DFT results

Nb2In5, (100) film, about 10 Å thick, with Zn for the outermost In by r2SCAN -> electronic density of states near the Fermi level (within about 0.2 eV) 0.781 states/eV per atom
(100)-oriented tetragonal NbW8 surface (space group I4/mmm, no. 139), slab thickness = 9.5 Å by HSE12 -> electronic density of states near the Fermi level (within about 0.2 eV) 0.382 states/eV per atom
AuGa (space group P63/mmc), (11-20) surface, 3.8 Å film by r2SCAN+SOC -> electronic density of states near the Fermi level (within about 0.2 eV) 0.396 states/eV per atom
(10-10)-oriented hexagonal ScV2B6 surface (space group P6/mmm, no. 191), slab thickness = 9.1 Å by PBEsol -> electronic density of states near the Fermi level (within about 0.2 eV) 0.351 states/eV per atom
Sr2Cu3O5 (space group Cmmm), (100) surface, 7.8 Å film by PBEsol -> electronic density of states near the Fermi level (within about 0.2 eV) 0.768 states/eV per atom
L12 Pt3Ag by HSE06 -> electronic density of states near the Fermi level (within about 0.2 eV) 0.664 states/eV per atom
TiVC (space group I-42d), (110) surface, 7.3 Å film by r2SCAN (remark: doubtful: the cells may be in different spin or electronic states, so their differences needn't come from the stated change) -> electronic density of states near the Fermi level (within about 0.2 eV) 0.649 states/eV per atom
(100)-oriented tetragonal SrPdZnSn2 surface (space group P4/nmm, no. 129), slab thickness = 4.5 Å by PBEsol -> electronic density of states near the Fermi level (within about 0.2 eV) 0.582 states/eV per atom
YScCu (space group I4mm), (110) surface, 9.4 Å film by HSE06 -> electronic density of states near the Fermi level (within about 0.2 eV) 0.815 states/eV per atom
(10-10)-oriented hexagonal AlTiSiN surface (space group P6_3mc, no. 186), slab thickness = 7.4 Å by PBEsol (remark: doubtful: the cells may differ in a second way, such as a distortion that only some of them made, so their differences needn't come from the stated change) -> electronic density of states near the Fermi level (within about 0.2 eV) 0.649 states/eV per atom
(10-10)-oriented trigonal AuNiBi2 surface (space group P-3m1, no. 164), slab thickness = 15.0 Å by vdW-DF3-opt1 (remark: doubtful) -> electronic density of states near the Fermi level (within about 0.2 eV) 0.498 states/eV per atom
(100)-oriented triclinic Au2Cu13 surface (space group P-1, no. 2), slab thickness = 10.7 Å by BEEF-vdW -> electronic density of states near the Fermi level (within about 0.2 eV) 0.275 states/eV per atom